Calculated properties

Calculations on Zr11VO24 [P1] with r2SCAN+U yield an energy above hull of 21 meV/atom and a density of 5.67 g/cm³.

With r²SCAN, we obtain for Ag3GeP7 [No. 11] a rms displacement along one axis at 298 K (Ag) of 0.110 Å, a rms displacement along one axis at 298 K (Ge) of 0.088 Å and a rms displacement along one axis at 298 K (P) of 0.086 Å.